First-principles data

| crystal | symmetry | functional | result |
|---|---|---|---|
| C22H12S4 | #15 | r2SCAN+rVV10 | electron band mass 2.80 m0 |
| C1 Ga1 Ti3 | #12 | r2SCAN | distance between the nearest titanium and carbon atoms 2.10 Å; nearest-neighbour spacing d(Ga–Ga) 2.47 Å |
| Fr2 O3 Pu1 | #36 | r2SCAN+rVV10 shifted to the HSE06 gap | refractive index at 589 nm for light polarized along a 1.88; refractive index nb at 589 nm 1.97; refractive index along the c axis at 589 nm 1.99 |
| RbCaScBr6 | P-31c | r2SCAN+SOC | spin splitting of the valence band 0.00 meV; valence-band linear Rashba/Dresselhaus spin-splitting coefficient 0.00 eV Å; SOC-induced conduction-band spin splitting 0.00 meV; k-linear conduction-band spin-splitting coefficient 0.00 eV Å |
| La5 P6 Sr1 | #12 | r2SCAN+rVV10 | 44 component of the elastic stiffness tensor in Voigt notation 46.5 GPa; 55 component of the elastic stiffness tensor in Voigt notation 46.5 GPa; 66 component of the elastic stiffness tensor in Voigt notation 36.2 GPa; 15 component of the elastic stiffness tensor in Voigt notation -14.4 GPa; 25 component of the elastic stiffness tensor in Voigt notation 14.5 GPa; 35 component of the elastic stiffness tensor in Voigt notation 0.6 GPa |
| I1 K2 Na1 O1 | #123 | r2SCAN+rVV10 | effective mass of holes in the a–b plane 1.6 m0 |
| La2Cu3Ga | Pmm2 | r2SCAN | average volume of lanthanum atoms by Bader partitioning 22.9 Å³; average volume of copper atoms by Bader partitioning 20.0 Å³; average volume of gallium atoms by Bader partitioning 22.4 Å³ |
| Al1 Ga2 Sn1 | #166 | r2SCAN | Al quadrupolar coupling constant CQ (absolute value) 3.79 MHz; highest NQR transition frequency for Al 1.14 MHz; principal component of the electric field gradient at the tin site -7.72 ×10²¹ V/m²; asymmetry parameter η of the Sn EFG tensor 0.00 |